DFT results

Within HSE06, an In_i[0] center in Co2In3Zr3 (space group P31m, trigonal) (24-atom cell) is found to have a density of states N(E) averaged over approximately EF ± 0.4 eV of 0.450 states/eV per atom.
Within r2SCAN, Au2Nb3 (space group I4/mmm, tetragonal) is found to have a density of states N(E) averaged over approximately EF ± 0.4 eV of 0.616 states/eV per atom.